First-principles data

| formula | system | method | remark | result |
|---|---|---|---|---|
| Cl_O in amorphous In-Ga oxide (In:Ga = 3:1) | per-site values, averaged | HISS + transition-state theory with r2SCAN prefactors | a learned potential made the glass; not checked against measurements; a lower hop is often missed; one hop doesn't show how mobile it is | log10 of the lowest-barrier hop's rate per second (charge +1, Cl moves to another place, at 100 °C) -5.5; log10 of the lowest-barrier hop's rate per second (charge +1, Cl moves to another place, at 250 °C) -0.3; log10 of the lowest-barrier hop's rate per second (charge +1, Cl moves to another place, at 400 °C) 2.6 |
| V_OH defect (one H inside an O vacancy) in a-Al-Sn-Zn-O with Al:Sn:Zn = 1:2:4 | per-site values, averaged | DD-PBE0 + transition-state theory with r2SCAN prefactors | a learned potential made the glass; not checked against measurements | log10 of the lowest-barrier hop's rate per second (charge +1, from H on metal to a hydroxyl, at 100 °C) -2.8; log10 of the lowest-barrier hop's rate per second (charge +1, from H on metal to a hydroxyl, at 250 °C) 1.9; log10 of the lowest-barrier hop's rate per second (charge +1, from H on metal to a hydroxyl, at 400 °C) 4.5 |
| interstitial O in a-InGaZnO4 cooled at a rate of 3 K ps⁻¹ | per-site values, averaged | HSE06 (relaxed in HSE06) + transition-state theory with r2SCAN prefactors | a learned potential made the glass; not checked against measurements; it may sooner change its charge at most sites; a lower hop is often missed | log10 of the lowest-barrier hop's rate per second (charge 0, the O-O bond passes to another pair of O, at 100 °C) -4.6; log10 of the lowest-barrier hop's rate per second (charge 0, the O-O bond passes to another pair of O, at 250 °C) 0.5; log10 of the lowest-barrier hop's rate per second (charge 0, the O-O bond passes to another pair of O, at 400 °C) 3.3 |
| an interstitial N2 molecule in amorphous Ga-Zn oxide (Ga:Zn = 1:5) | mean over sites beside voids | DD-PBE0 + transition-state theory with r2SCAN prefactors | a learned potential made the glass; not checked against measurements; a lower hop is often missed; one hop doesn't show how mobile it is | log10 of the lowest-barrier hop's rate per second (charge 0, N2 moves to another place, at 100 °C) -7.8; log10 of the lowest-barrier hop's rate per second (charge 0, N2 moves to another place, at 250 °C) -1.9; log10 of the lowest-barrier hop's rate per second (charge 0, N2 moves to another place, at 400 °C) 1.4 |
| substitutional chlorine impurity (Cl_O) in amorphous In-Ga-Zn-O of composition In:Ga:Zn = 1:4:1 | per-site values, averaged | HISS + transition-state theory with r2SCAN prefactors | a learned potential made the glass; not checked against measurements; a lower hop is often missed; one hop doesn't show how mobile it is | log10 of the lowest-barrier hop's rate per second (charge +1, Cl moves to another place, at 100 °C) -12.8; log10 of the lowest-barrier hop's rate per second (charge +1, Cl moves to another place, at 250 °C) -5.4; log10 of the lowest-barrier hop's rate per second (charge +1, Cl moves to another place, at 400 °C) -1.3 |
| substitutional H on an O site in a-In2O3 (150-atom supercells) | per-site values, averaged | r2SCAN + transition-state theory | a learned potential made the glass; not checked against measurements; in r2SCAN it would probably ionise first at most sites | log10 of the lowest-barrier hop's rate per second (charge +1, H moves among the metals, at 100 °C) -3.6; log10 of the lowest-barrier hop's rate per second (charge +1, H moves among the metals, at 250 °C) 1.2; log10 of the lowest-barrier hop's rate per second (charge +1, H moves among the metals, at 400 °C) 3.9 |
| H interstitial in an amorphous In-W mixed oxide (In:W = 5:1 by moles of metal) | per-site values, averaged | HISS + transition-state theory with r2SCAN prefactors | a learned potential made the glass; not checked against measurements; in r2SCAN it would probably ionise first at some sites | log10 of the lowest-barrier hop's rate per second (charge -1, from H on metal to a hydroxyl, at 100 °C) -1.8; log10 of the lowest-barrier hop's rate per second (charge -1, from H on metal to a hydroxyl, at 250 °C) 2.5; log10 of the lowest-barrier hop's rate per second (charge -1, from H on metal to a hydroxyl, at 400 °C) 4.8 |
| O interstitial in an amorphous In-Ga mixed oxide (In:Ga = 1:2 by moles of metal) | per-site values, averaged | r2SCAN + transition-state theory | a learned potential made the glass; not checked against measurements; it may sooner change its charge at some sites; a lower hop is often missed | log10 of the lowest-barrier hop's rate per second (charge -2, the spare oxide ion moves on, at 100 °C) -0.5; log10 of the lowest-barrier hop's rate per second (charge -2, the spare oxide ion moves on, at 250 °C) 3.4; log10 of the lowest-barrier hop's rate per second (charge -2, the spare oxide ion moves on, at 400 °C) 5.6 |
| V_O defect in amorphous Ga-Zn oxide, Ga/Zn = 1/2 | per-site values, averaged | HSE06 + transition-state theory with r2SCAN prefactors | a learned potential made the glass; not checked against measurements | log10 of the lowest-barrier hop's rate per second (charge +2, the vacancy moves, at 100 °C) 2.6; log10 of the lowest-barrier hop's rate per second (charge +2, the vacancy moves, at 250 °C) 5.5; log10 of the lowest-barrier hop's rate per second (charge +2, the vacancy moves, at 400 °C) 7.2 |
| V_O defect in amorphous In-Al oxide, In/Al = 2/1 | per-site values, averaged | HISS + transition-state theory with r2SCAN prefactors | a learned potential made the glass; not checked against measurements | log10 of the lowest-barrier hop's rate per second (charge +2, the vacancy moves, at 100 °C) 4.6; log10 of the lowest-barrier hop's rate per second (charge +2, the vacancy moves, at 250 °C) 7.1 |
| substitutional chlorine impurity (Cl_O) in amorphous In-Ga-Zn-O of composition In:Ga:Zn = 2:1:1 | per-site values, averaged | HISS + transition-state theory with r2SCAN prefactors | a learned potential made the glass; not checked against measurements; a lower hop is often missed; one hop doesn't show how mobile it is | log10 of the lowest-barrier hop's rate per second (charge +1, Cl moves to another place, at 100 °C) -11.6; log10 of the lowest-barrier hop's rate per second (charge +1, Cl moves to another place, at 250 °C) -4.6; log10 of the lowest-barrier hop's rate per second (charge +1, Cl moves to another place, at 400 °C) -0.7 |
| O vacancy capturing one H in amorphous In-Sb-O (In:Sb = 5:1) | per-site values, averaged | HISS + transition-state theory with r2SCAN prefactors | a learned potential made the glass; not checked against measurements; in r2SCAN it would probably ionise first at some sites | log10 of the lowest-barrier hop's rate per second (charge +1, from H on metal to a hydroxyl, at 100 °C) -1.0; log10 of the lowest-barrier hop's rate per second (charge +1, from H on metal to a hydroxyl, at 250 °C) 3.0; log10 of the lowest-barrier hop's rate per second (charge +1, from H on metal to a hydroxyl, at 400 °C) 5.3 |